- amorphous Al2O3 with 7.2 OH groups/nm², C atom (in C3H7Cl2Si; bonded to 3 H and C) of reacted Si(nPr)Cl3 (split into C3H7Cl2Si (on O) and Cl (with no bond to the surface)), surface concentration Γ = 0.90 nm⁻²: PBEsol ΔSCF on r2SCAN+rVV10 geometries (remark: its lab check passed, but had no case like this; one small patch, and a learned potential made the glass; the surface is metastable, as it has a lower form; other products may be lower) C 1s core-electron binding energy (CEBE) from the adsorbate-free substrate's vacuum level on a scale anchored to one measured line 289.84 eV
- bare (110)-oriented tungsten surface, C atom (bonded to 3 H and O; one of 4 alike) of intact adsorbed Hf(OMe)4, surface concentration Γ = 0.88 nm⁻²: r2SCAN ΔSCF on r2SCAN+rVV10 geometries (remark: its lab check passed, but had no case like this) C 1s BE (vs. E_F, one-point calibration to experiment) 286.08 eV
- amorphous HfO2 with 6.7 OH groups/nm², C atom (bonded to 2 H, O and C) of intact adsorbed EtOH, surface concentration Γ = 0.84 nm⁻²: r2SCAN ΔSCF on r2SCAN+rVV10 geometries (remark: its lab check passed, but had no case like this; one small patch, and a learned potential made the glass) C 1s core-electron binding energy (CEBE) from the adsorbate-free substrate's vacuum level on a scale anchored to one measured line 291.41 eV
- bare (110)-oriented molybdenum surface, C atom (bonded to H and 2 C, and to Mo of the surface; one of 4 alike) of intact adsorbed MgCp2, surface concentration Γ = 0.89 nm⁻²: r2SCAN ΔSCF on r2SCAN+rVV10 geometries (remark: its lab check passed, but had no case like this; partly dissociated, with a bond stretched by over 18%) C 1s BE (vs. E_F, one-point calibration to experiment) 283.79 eV
- clean (100)-oriented TiN surface, C atom (bonded to 3 H and C) of intact adsorbed EtSH, surface concentration Γ = 0.86 nm⁻²: PBEsol ΔSCF on r2SCAN+rVV10 geometries (remark: its lab check passed, but had no case like this; the hole is probably overscreened in this small cell) C 1s BE (vs. E_F, one-point calibration to experiment) 286.32 eV
- bare (111)-oriented copper surface, C atom (bonded to 3 H and Ga) of intact adsorbed GaMe, surface concentration Γ = 1.14 nm⁻²: PBEsol ΔSCF on r2SCAN+rVV10 geometries (remark: its lab check passed, but had no case like this; the hole is probably overscreened in this small cell) C 1s BE (vs. E_F, one-point calibration to experiment) 283.94 eV
- α-cristobalite SiO2(101) with 2.4 OSiMe3 and 2.4 OH per nm², surface C atom (bonded to 3 H, and to C of the adsorbate; 1.4 Å below the adsorbate-free surface's top heavy atom) beside reacted hexafluoroacetylacetone (enol) (turned into C6H5F6O2 (with CH3 from the slab, on Si)), coverage 0.61 per nm²: HSE06 ΔSCF on r2SCAN+rVV10 geometries (remark: its lab check passed, but had no case like this; one of several forms of this termination; other products may be lower) C 1s core-electron binding energy (CEBE) from the adsorbate-free substrate's vacuum level on a scale anchored to one measured line 289.73 eV
- Si(100)-(2×1) slab with one OH at the same end of every dimer in a row and one H at the opposite end, C atom (in C2H4O; bonded to 3 H and C) of reacted MeCHO (inserted into a surface Si-Si bond), surface concentration Γ = 0.85 nm⁻²: r2SCAN ΔSCF on r2SCAN+rVV10 geometries (remark: other products may be lower) C 1s core-electron binding energy (CEBE) from the adsorbate-free substrate's vacuum level on a scale anchored to one measured line 289.36 eV